{"formula": "BP", "sg": "F-43m, #216", "case": "cleavage on the (110) plane, boron and phosphorus in the top layer of each fracture surface, split between planes spaced 1.60 Å apart", "xc": "r2SCAN", "tensile stress across the cleavage plane when rigidly opened by 0.15 Å [GPa]": 24.1, "tensile stress across the cleavage plane when rigidly opened by 0.3 Å [GPa]": 37.7, "tensile stress across the cleavage plane when rigidly opened by 0.45 Å [GPa]": 44.1, "tensile stress across the cleavage plane when rigidly opened by 0.6 Å [GPa]": 45.7, "tensile stress across the cleavage plane when rigidly opened by 0.8 Å [GPa]": 43.1, "tensile stress across the cleavage plane when rigidly opened by 1.05 Å [GPa]": 35.4}
{"formula": "Re at the Σ11 (113)[1-10] symmetric tilt grain boundary in fcc Cu", "case": "substituting on the most open Cu site, one solute atom per 0.85 nm²", "xc": "r2SCAN", "remark": "this method missed its lab check", "impurity segregation energy with respect to the substitutional position in bulk Cu (negative = attractive) [eV]": -0.09}
{"formula": "a-In-Zn-O (cation ratio In:Zn = 1:1)", "case": "H atom (neighbours In at 1.95 Å (which has 5 O), In at 1.95 Å (5 O); nearest O at 2.66 and 2.67 Å) at an O vacancy holding two H (charge 0; as two H on metals; the missing O was bonded to 3 In; nearest metals In at 1.9 Å, In at 2.3 Å, In at 2.4 Å, Zn at 3.2 Å and Zn at 3.3 Å)", "xc": "r2SCAN", "remark": "such values missed their lab check, which had only other elements; a learned potential made the glass; includes a lasting rearrangement of the glass", "C_Q (e²qQ/h) of ²H [MHz]": 0.058, "asymmetry parameter of the nuclear quadrupole interaction": 0.05}
{"formula": "pristine tungsten (110) substrate", "case": "surface W atom (bonded to 10 W, and to Si of the adsorbate; 0.1 Å above the adsorbate-free surface's top heavy atom; one of 3 alike) beside reacted SiCl2 (split into ClSi (on W) and Cl (on W)), adsorption density 0.88 nm⁻²", "xc": "PBEsol ΔSCF on r²SCAN+rVV10 geometries", "remark": "its lab check passed, but had no case like this; other products may be lower", "binding energy of the W 4f7/2 photoemission line (zero at the Fermi level, calibrated using one measured line) [eV]": 31.26, "ΔBE(W 4f7/2) vs. the substrate peak [eV]": -0.14}
{"formula": "thermal ALD process for Mo5Si3 with MoBr4 as the first precursor and SiH2Cl2 as the second reactant on Si-terminated Mo5Si3(110)", "case": "doses: 10 Pa for 2 s then 100 Pa for 10 s, with 5 s purges", "xc": "a mean-field microkinetic model on RPBE//rev-vdW-DF2 (worse than guessing on published processes)", "remark": "this model missed its lab check; growth from the precursor alone may be false; some by-products' volatility is assumed; no growth of Mo5Si3; that may be false, as this functional puts deposition too far uphill", "net Mo GPC at 100 °C [atoms/nm²]": 0.00, "net Si GPC at 100 °C [atoms/nm²]": 0.00, "net Mo GPC at 200 °C [atoms/nm²]": 0.00, "net Si GPC at 200 °C [atoms/nm²]": 0.00, "net Mo GPC at 300 °C [atoms/nm²]": 0.018, "net Si GPC at 300 °C [atoms/nm²]": 0.011}
{"formula": "beta-Ga2O3", "case": "Mg_Ga–N_O complex, charge 0, on the O site with 3 Ga at 1.84 to 1.94 Å and the Ga site with 6 O at 1.94 to 2.07 Å, atom: N with 1 O at 1.57 Å, 2 Ga at 1.93 Å and 1 Mg at 2.12 Å, part of the defect", "xc": "r2SCAN", "net Bader charge on N in the ground state [e]": -0.93}
{"formula": "the gas-phase ligand exchange PtCl2(CO)2 + GeH4 → PtHCl(CO)2 + GeH3Cl", "xc": "ωB97X-D3(BJ)", "r_Pt–H (new bond in product 1) [Å]": 1.58, "BO_Mayer(Pt–H) of the new bond in product 1": 0.85, "q_Pt (Hirshfeld, product 1) [e]": 0.22, "distance between the newly bonded Ge and Cl atoms in the second product [Å]": 2.15, "MBO of the newly formed Ge–Cl bond in product 2": 1.01, "Hirshfeld charge at the Ge center of the second product [e]": 0.33}
{"formula": "zirconium boride (ZrB2)", "sg": "P6/mmm, #191", "case": "dissolved Ge, rich limits from the elemental reference phases or the onset of spontaneous vacancy formation, neglecting secondary compound phases", "xc": "RPBE on r²SCAN geometries", "remark": "the same calculation in r2SCAN missed its lab check; may not be converged with the cell's size; this route is in doubt", "Q (V_Zr mechanism, equilibrium, Zr-rich, from the most stable site) [eV]": 12.94, "activation energy for Zr-vacancy-mediated diffusion at equilibrium under B-rich conditions, referenced to the most stable site [eV]": 5.75}